Computed values

When BaAl4 (space group I4/mmm) (at 4 GPa) is calculated with WC, the density of states within about 0.2 eV of the Fermi level is 0.263 states/eV per atom.

We ran LDA on WMoIrAg (space group Pmm2) and found that its energy of formation is 0.14 eV per atom.

We ran RPBE on InGaAl2O6 (space group R3) (+2% uniaxial strain along [0001], other dimensions held) and found that its calculated smallest direct gap is 2.858 eV.

When cubic NaAlGe (space group F-43m) is calculated with GGA-PBEsol, the lowest optical phonon at the zone centre (negative if imaginary) is 237.1 cm⁻¹.